Simulation summary

HSE06 gives Ga_Mo[0] in Ga2 Mo1 Ni9 (No. 123) (calculated in a cell of 48 atoms) a DOS within ~0.4 eV of E_F of 0.481 states/eV per atom. PBEsol predicts that Pb_i[0] in O8 Pb1 Zr3 (No. 121) (calculated in a cell of 24 atoms) has a theoretical largest energy gap near the Fermi level of 1.245 eV and a theoretical energy gap between occupied and unoccupied states of 1.245 eV. LDA gives V_Nb[0] in Nb2 O7 Sr3 (No. 139) (relative to the pure elements, supercell of 24 atoms) (remark: doubtful: it includes the strain energy of another functional's geometry) an E_f of 6.7 eV. WC gives Hg1 S3 Zn2 (No. 25) (remark: doubtful: it includes the strain energy of another functional's geometry) an E_form of -0.6 eV/atom. rVV10 gives Cd_Cu (site 2 of 3) in Co1 Cu4 Ni3 (No. 99) (substitution level 1/16) a DOS within ~0.4 eV of E_F of 0.881 states/eV per atom, a spin polarisation in the vicinity of the Fermi level of -52.21 %, a total magnetic moment per cell of 11.78 μB and a largest on-site spin moment of 1.598 μB. HSE06 gives Te_Cl in Cl2 I2 K2 Mg1 (No. 139) (substitution level 1/10) a theoretical largest energy gap near the Fermi level of 2.328 eV, a theoretical energy gap between occupied and unoccupied states of 1.558 eV, a total magnetic moment per cell of 1 μB and a largest on-site spin moment of 0.489 μB. PBEsol gives the (110) surface of Y8RuCu2 (C2/m) (9.6 Å film) an E_surf of 1.2 J m⁻². mBEEF gives a neutral H interstitial in Hf6TiN7 (R-3) (28-atom cell) a DOS within ~0.4 eV of E_F of 0.315 states/eV per atom.